Computed values

GaHg2AgS4 in I-42m, No. 121, Li substituting for Hg by r²SCAN with HSE06 band edges → unpaired-electron count n_unp at a net charge of +1 0.00, unpaired-electron count n_unp at a net charge of 0 1, unpaired-electron count n_unp at a net charge of -1 0.00
orthopyroxene MgGeO3, Cl substituting for O, 8c position, (x, y, z) = (0.03, 0.69, 0.49), growth chemical potentials minimizing the defect's E_form by r²SCAN with HSE06 band edges → E_f(q = +1, EF = E_VBM) -1.62 eV, E_f(q = -1, EF = E_VBM) 6.39 eV
Ba6Sc2Al4O15 in P2/c, Ba vacancy, site 4g at 0.03 0.25 0.59 by HSE06 hybrid DFT (remark: further charges may be stable) → (0/-2) level relative to the valence band maximum 1.26 eV, (0/-2) level's depth below the conduction band minimum 4.11 eV
Hf2Ta2C3 in C2/m, (100) surface, ending in half a plane of C over Hf by r2SCAN meta-GGA → work function Φ 5.17 eV
GaIn3Sb4 (110) surface in P-43m, No. 215, InGaSb2 termination above Sb, from the bulk band edges by r²SCAN+rVV10 → electron affinity χ 4.62 eV
Fe3CoSi4 in R3, (11-20) surface, ending in Si over CoSi by r2SCAN meta-GGA → work function Φ 5.01 eV
rock-salt YN in Fm-3m, Ca on Y's site by r²SCAN with HSE06 band edges → (0/-1) level relative to the valence band maximum 0.00 eV, (0/-1) level's depth below the conduction band minimum 1.10 eV
SnS2 in R-3m, No. 166, S vacancy, Wyck. 6c, x/a = 0, y/b = 0, z/c = 0.14 by HSE06 hybrid DFT (remark: further charges may be stable) → (+2/+1) level relative to the valence band maximum 1.28 eV, (+2/+1) level's depth below the conduction band minimum 0.99 eV, (+1/0) level relative to the valence band maximum 1.34 eV, (+1/0) level's depth below the conduction band minimum 0.92 eV
VMgCuO4 in Cmcm, No. 63, Cu vacancy by r²SCAN with HSE06 band edges (remark: further charges may be stable) → zero-phonon line for electron capture in charge state 0 2.10 eV, E_rel (e⁻ capture at q = 0) 0.31 eV, average phonon energy for electron capture in charge state 0 68 meV, HR factor S, lower limit (e⁻ capture, charge state 0) 4.5, classical energy barrier to non-radiative electron capture by the defect in charge state 0 2.64 eV, PL band maximum ħω_max for radiative capture of a CBM electron in charge state 0 1.80 eV
La3MgAlS7 in P63, Be on Al's site, in the growth that favours it most by r²SCAN with HSE06 band edges → formation energy for EF in the middle of the band gap 0.25 eV
CaBa3O4 (100) surface in Amm2, No. 38, BaCaO2 termination above Ba2O2, from the bulk band edges by HSE06 hybrid DFT → E_vac − E_VBM 4.13 eV
WCo7 in P-6m2, (10-10) surface, ending in WCo over 2 Co by r2SCAN meta-GGA → work function Φ 4.52 eV
β-SbO2, Cl substituting for O, 8f lattice site located at 0.19, 0.45, 0.68 by r²SCAN with HSE06 band edges → unpaired-electron count n_unp at a net charge of +1 0.00, unpaired-electron count n_unp at a net charge of 0 1, unpaired-electron count n_unp at a net charge of -1 0.00
Mg(Ta0.643Bi0.357)2O6 in P42/mnm, No. 136, random alloy by r2SCAN meta-GGA → mixing energy 14.6 meV atom⁻¹, enthalpic interaction parameter 0.285 eV per shared site, ρ 7.81 g/cm3, relative volume of mixing ΔV_mix/V_Vegard 0.1 %
Ir2BaSi9 (010) surface in C2/c, No. 15, a half layer of Si termination above Ba by r2SCAN meta-GGA → work function Φ 4.64 eV
AlCdSbS in R3m, No. 160, O substituting for Sb by HSE06 hybrid DFT (remark: further charges may be stable) → (+1/-1) level relative to the valence band maximum 1.02 eV, (+1/-1) level's depth below the conduction band minimum 0.03 eV
Au3K3Sb2 in R-3m, No. 166, Au vacancy by r²SCAN+rVV10 with HSE06 band edges → full width at half maximum of the emission band at 300 K for hole capture at charge -1 0.21 eV
GdK3As2S8 (010) surface in C2/c, No. 15, a half layer of K termination above KS2 by r²SCAN+rVV10 → outward displacement of the outermost K atoms relative to the slab centre -0.58 angstrom
U2SbN2 (001) surface in I4/mmm, No. 139, a half layer of Sb termination above U by r2SCAN meta-GGA → isotropic part of the surface stress tensor (positive for tension) -0.2 N/m
Hf2Ba3O7 in I4/mmm, No. 139, La substituting for Ba, 4e (0, 0, 0.19) by r²SCAN with HSE06 band edges (remark: further charges may be stable) → unpaired-electron count n_unp at a net charge of +1 0.00, unpaired-electron count n_unp at a net charge of 0 1
InScO3 in R-3, No. 148, Mg substituting for Sc by HSE06 hybrid DFT → (0/-1) level relative to the valence band maximum 0.72 eV, (0/-1) level's depth below the conduction band minimum 4.16 eV
Fe2La2O7 (110) surface in Fd-3m, No. 227, a half layer of O termination above a half layer of LaFe, a half layer of O and LaFeO3 by r2SCAN meta-GGA → μ_loc (topmost Fe atoms) 2.85 Bohr magnetons
In2BaAs2 (001) surface in P2/m, No. 10, In termination above As, from the bulk band edges by r²SCAN+rVV10 → electron affinity χ 2.96 eV
GaMg2SbN4 in Pmn21, No. 31, Si substituting for Ga by HSE06 hybrid DFT → (+1/0) level relative to the valence band maximum 2.61 eV, (+1/0) level's depth below the conduction band minimum 0.03 eV
C8H24Cl4N2Pb (110) surface in Cmc21, No. 36, a half layer of H termination above H (out of 3 H), H (out of H2Cl), C, C (out of CCl), a half layer of H, H, a half layer of H, a half layer of H, C, Cl (out of CCl), C, H, HCl (out of H2Cl), 2 H (out of 3 H), a half layer of H and Pb by r²SCAN+rVV10 → outward displacement of the outermost H atoms relative to the slab centre -0.33 angstrom
La2SiO5 in P21/c, No. 14, C substituting for O, 4e (0.29, 0.07, 0.37) by HSE06 hybrid DFT → (+4/+3) level relative to the valence band maximum 2.66 eV, (+4/+3) level's depth below the conduction band minimum 3.57 eV, (+3/+2) level relative to the valence band maximum 3.06 eV, (+3/+2) level's depth below the conduction band minimum 3.17 eV, (-1/-2) level relative to the valence band maximum 3.75 eV, (-1/-2) level's depth below the conduction band minimum 2.48 eV
wurtzite AlN in P63mc, O on N's site next to O on N's site by HSE06 hybrid DFT (remark: shallow levels aren't counted) → maximum stable defect charge q 2 e, lower limit of the stable charge-state range -2 e
Ga2Se5 in C2/m, No. 12, Se vacancy, Wyckoff position 4i (0.41, 0, 0.12) by DD-RSH-CAM (remark: By its imaginary polar vibration the perfect crystal would distort at 0 K, and these numbers are for the undistorted form) → (-1/-2) level relative to the valence band maximum 1.92 eV, (-1/-2) level's depth below the conduction band minimum 0.10 eV
SnI2 in C2/m by r²SCAN+rVV10 → exfoliation energy without layer relaxation 24.9 meV/Å², repeat distance per layer in the bulk 5.86 angstrom, shortest interlayer contact 3.72 angstrom
ZrSiO4 in I41/amd, interstitial H next to interstitial H by HSE06 hybrid DFT (remark: shallow levels aren't counted) → maximum stable defect charge q 2 e, lower limit of the stable charge-state range -2 e
CdRbCl3 in Pnma, No. 62, Ba substituting for Rb by r²SCAN+rVV10 with HSE06 band edges (remark: further charges may be stable) → unpaired-electron count n_unp at a net charge of +1 0.00, unpaired-electron count n_unp at a net charge of 0 1
SrW0.25Cr0.75O4 in I41/a, random alloy by r2SCAN meta-GGA → mixing energy 4.3 meV atom⁻¹, enthalpic interaction parameter 0.136 eV per shared site, ρ 4.65 g/cm3, relative volume of mixing ΔV_mix/V_Vegard 0.3 %